Computed values

Compound, Space group, Theory, net spin moment [μB per atom]
TiGa2, Cmmm, DFT-r2SCAN, 0.0
orthorhombic BaGeN2, Cmce, DFT-r2SCAN, 0.0
monoclinic Ti2HfC2, C2/m, DFT-r2SCAN, 0.0
tetragonal Ga2NiZnS4, I-4, DFT-r2SCAN, 0.0
tetragonal Pt12Si5, I4/m, DFT-r2SCAN, 0.0
orthorhombic Mn6TiGe6, Immm, DFT-r2SCAN, 1.0
orthorhombic AuLu2, Pnma, DFT-r2SCAN, 0.0
ScNi2, Fd-3m, DFT-r2SCAN, 0.0
monoclinic Sc3Rb5Sb2Se10, C2/m, r2SCAN+rVV10, 0.0
tetragonal FeLaBaO4, I4mm, r2SCAN+U, 0.0
tetragonal Na4TeO5, I4, r2SCAN+rVV10, 0.0
orthorhombic Ni3GeP2, Cmc21, DFT-r2SCAN, 0.0
HgTaI2Br5, P1, r2SCAN+D4, 0.0
monoclinic NbNaO3, P2/m, DFT-PBE, 0.0
Sc2MgAlC4, Immm, DFT-r2SCAN, 0.0
cubic ZnTa, Fd-3m, DFT-r2SCAN, 0.0